crystal	system	theory	remark	core-level Si 2p3/2 binding energy (from the vacuum level of the adsorbate-free surface, calibrated to one measured line) [eV]	core-level Si 2p3/2 binding-energy shift (relative to the substrate's own line) [eV]
adsorbate-free β-Si3N4(0001)	surface Si atom (bonded to 3 N and H; 0.3 Å below the adsorbate-free surface's top heavy atom) beside intact adsorbed GeH4, areal coverage of 0.67 per square nanometer	HSE06 ΔSCF on r²SCAN+rVV10 geometries	its lab check passed, but had no case like this; the surface is metastable, as it has a lower form; at best metastable, as a reacted form is lower	106.96	0.15